Relaxed structures from a DFT study of a free-standing 2.95 nm thick (001) film of NbAs (I41md); 20 atomic layers, unlike faces with the top one Nb-terminated, with 8.3 F atoms/nm² adsorbed in an ordered layer on the top face

They can include metastable forms, forms that only their symmetry keeps from distorting, and reference structures, such as a clean host or a free molecule. Many lattices were held, and may come from another functional.

A film (10 As, 1 F and 10 Nb atoms), relaxed in PBEsol:
21
Lattice="3.4692 0 0 0 3.4692 0 0 0 42.5" pbc="T T F"
As 1.744 0.004 7.695
Nb 0.009 1.738 8.649
As 1.744 1.739 10.606
Nb 0.01 0.004 11.558
As 0.012 1.739 13.51
Nb 1.747 0.005 14.451
As 0.014 0.006 16.406
Nb 1.749 1.741 17.347
As 1.756 0.006 19.303
Nb 0.022 1.741 20.243
As 1.758 1.743 22.198
Nb 0.024 0.008 23.138
As 0.029 1.743 25.093
Nb 1.764 0.009 26.035
As 0.031 0.011 27.989
Nb 1.766 1.745 28.931
As 1.771 0.011 30.884
Nb 0.037 1.746 31.835
As 1.772 1.748 33.775
Nb 0.037 0.014 34.772
F 0.039 1.749 36.146

A film (10 As, 1 F and 10 Nb atoms), relaxed in PBEsol:
21
Lattice="3.4692 0 0 0 3.4692 0 0 0 42.5" pbc="T T F"
As 1.736 0.004 7.739
Nb 0.001 1.739 8.689
As 1.737 1.74 10.647
Nb 0.002 0.005 11.598
As 0 1.739 13.55
Nb 1.734 0.004 14.49
As 0 0.006 16.446
Nb 1.735 1.741 17.385
As 1.734 0.006 19.342
Nb 3.468 1.741 20.281
As 1.733 1.744 22.237
Nb 3.468 0.009 23.176
As 3.468 1.743 25.132
Nb 1.733 0.008 26.071
As 3.467 0.01 28.027
Nb 1.734 1.745 28.965
As 1.735 0.011 30.925
Nb 0.001 1.746 31.862
As 1.737 1.747 33.834
Nb 0.001 0.012 34.757
F 3.378 0.016 36.645

A film (10 As, 1 F and 10 Nb atoms), relaxed in PBEsol:
21
Lattice="3.4692 0 0 0 3.4692 0 0 0 42.5" pbc="T T F"
As 1.738 0.008 7.69
Nb 0.003 1.742 8.641
As 1.738 1.746 10.599
Nb 0.003 0.012 11.552
As 0.001 1.749 13.505
Nb 1.735 0.015 14.446
As 0 0.026 16.404
Nb 1.734 1.762 17.345
As 1.731 0.031 19.304
Nb 3.465 1.767 20.245
As 1.73 1.785 22.203
Nb 3.464 0.052 23.144
As 3.462 1.793 25.101
Nb 1.727 0.06 26.043
As 3.461 0.079 27.999
Nb 1.726 1.816 28.939
As 1.724 0.086 30.895
Nb 3.459 1.822 31.844
As 1.724 1.832 33.777
Nb 3.459 0.098 34.761
F 1.724 0.102 36.163

A film (10 As, 1 F and 10 Nb atoms), relaxed in PBEsol:
21
Lattice="3.4692 0 0 0 3.4692 0 0 0 42.5" pbc="T T F"
As 1.718 0.024 7.76
Nb 3.453 1.759 8.71
As 1.718 1.759 10.666
Nb 3.453 0.024 11.616
As 3.453 1.759 13.567
Nb 1.718 0.024 14.503
As 3.453 0.024 16.457
Nb 1.718 1.759 17.394
As 1.718 0.024 19.348
Nb 3.453 1.759 20.283
As 1.718 1.759 22.236
Nb 3.453 0.024 23.172
As 3.453 1.759 25.126
Nb 1.718 0.024 26.063
As 3.453 0.024 28.015
Nb 1.718 1.759 28.95
As 1.718 0.024 30.901
Nb 3.453 1.759 31.847
As 1.718 1.759 33.779
Nb 3.453 0.024 34.761
F 1.718 0.024 36.164

A film (10 As, 1 F and 10 Nb atoms), relaxed in r2SCAN:
21
Lattice="3.4692 0 0 0 3.4692 0 0 0 42.5" pbc="T T F"
As 1.718 0.024 7.474
Nb 3.453 1.759 8.471
As 1.718 1.759 10.45
Nb 3.453 0.024 11.436
As 3.453 1.759 13.408
Nb 1.718 0.024 14.38
As 3.453 0.024 16.355
Nb 1.718 1.759 17.323
As 1.718 0.024 19.298
Nb 3.453 1.759 20.264
As 1.718 1.759 22.238
Nb 3.453 0.024 23.204
As 3.453 1.759 25.178
Nb 1.718 0.024 26.144
As 3.453 0.024 28.118
Nb 1.718 1.759 29.085
As 1.718 0.024 31.058
Nb 3.453 1.759 32.037
As 1.718 1.759 33.989
Nb 3.453 0.024 34.997
F 1.718 0.024 36.412

A film (10 As, 1 F and 10 Nb atoms), relaxed in PBEsol:
21
Lattice="3.4692 0 0 0 3.4692 0 0 0 42.5" pbc="T T F"
As 1.743 0.029 7.728
Nb 0.008 1.763 8.677
As 1.743 1.763 10.633
Nb 0.009 0.029 11.583
As 0.011 1.763 13.534
Nb 1.746 0.029 14.47
As 0.013 0.029 16.424
Nb 1.747 1.763 17.36
As 1.751 0.029 19.313
Nb 0.016 1.763 20.249
As 1.752 1.763 22.202
Nb 0.017 0.029 23.138
As 0.019 1.763 25.09
Nb 1.754 0.029 26.025
As 0.02 0.029 27.978
Nb 1.754 1.763 28.913
As 1.754 0.029 30.868
Nb 0.02 1.763 31.81
As 1.756 1.763 33.768
Nb 0.045 0.029 34.691
F 0.733 0.029 36.472

A film (10 As, 1 F and 10 Nb atoms), relaxed in r2SCAN:
21
Lattice="3.4692 0 0 0 3.4692 0 0 0 42.5" pbc="T T F"
As 1.741 0.029 7.422
Nb 0.006 1.763 8.42
As 1.74 1.763 10.401
Nb 0.005 0.029 11.39
As 3.468 1.763 13.366
Nb 1.732 0.029 14.342
As 3.463 0.029 16.32
Nb 1.728 1.763 17.293
As 1.712 0.029 19.271
Nb 3.444 1.763 20.242
As 1.703 1.763 22.22
Nb 3.436 0.029 23.191
As 3.415 1.763 25.169
Nb 1.678 0.029 26.139
As 3.409 0.029 28.117
Nb 1.674 1.763 29.087
As 1.67 0.029 31.063
Nb 3.404 1.763 32.046
As 1.669 1.763 33.998
Nb 3.404 0.029 35.007
F 1.668 0.029 36.422
